cubic Al$_3$Ru (Pm$\bar{3}$n) / SOGGA11 (remark: without LO-TO splitting) / highest optical phonon frequency at Γ 546 cm⁻¹
Ru2AlSi (Fm-3m), +1% uniaxial strain along [110] / r2SCAN / density 8.413 g/cc / avg. NN distance r$_{NN}$ 2.532 angstrom / shortest Ru nearest-neighbour distance 2.531 angstrom / maximum distance from Ru to its first-shell neighbors 2.559 angstrom / mean transverse normal strain -0.272 %
orthorhombic Cd$_2$SeTe$_3$Zn$_2$ (Amm2) / LDA / harmonic average of the effective mass of holes over crystal directions 0.144 mₑ
tetragonal F$_3$KLi$_2$ (I4/mmm) / HSE06 / ΔH$_f$ -2.96 eV atom⁻¹